Simulation summary

PBEsol predicts that Zr at the Nb position in cubic Ba$_{4}$CaNb$_{3}$O$_{12}$ [Im$\bar{3}$m] (sublattice concentration 1/6) has a density of states within about 0.4 eV of the Fermi energy of 0.176 states/eV per atom.
r²SCAN+rVV10 predicts that a tetragonal AlCa$_{3}$Mg$_{2}$(110) slab [P4/mmm] (film thickness 10.8 Å) (remark: doubtful: it includes the strain energy of another functional's geometry) has a surface energy of 0.76 J m⁻².
OFR2 gives Au at the Ru position in tetragonal MoNb$_{6}$Ru [I4/mmm] (sublattice concentration 1/4) a density of states within about 0.4 eV of the Fermi energy of 0.758 states/eV per atom.
r2SCAN predicts that In substituting for Tl in TlCuPSe3 [P21/c] (1 in 8) has a ΔE$_{sub}$ of 0.40 eV.